Computed values

When a (010)-oriented KBa$_2$BiO$_5$ surface in Immm (12.9 Å film) is calculated with PBEsol, the surface energy per unit area is 0.7 J m⁻².
We ran TM on a $\mathrm{Va_{Pt}}^{×}$ center (next to 8 Pt and 4 Rh) in Rh$_3$Pt$_5$ in C2 (32-atom cell, Rh-rich) (remark: doubtful: it includes the strain energy of another functional's geometry) and found that its formation enthalpy is 1.6 eV.